Computed values

Calculations on Cl-passivated Si(111) (one Cl per top Si atom) in which 0.9 Cl/nm² have been swapped for F (surface unit cell of 1.15 nm²) with HSE06//r2SCAN+rVV10 (remark: r2SCAN+rVV10 missed its lab check on level shifts) yield a modification-induced vacuum level shift, measured against the potential deep inside the slab of 0.07 eV.
With r2SCAN+rVV10, we obtain for initially bare HfO2(-111) (monoclinic phase), 1.5 O/nm² exchanged, 2 F in for every O out (surface unit cell of 1.31 nm²) a modification-induced vacuum level shift, measured against the potential deep inside the slab of 0.11 eV.